{"formula": "tetragonal MnCo8", "sg": "I4/mmm", "xc": "PBEsol+DMFT", "calculated band-gap energy [eV]": 0.00}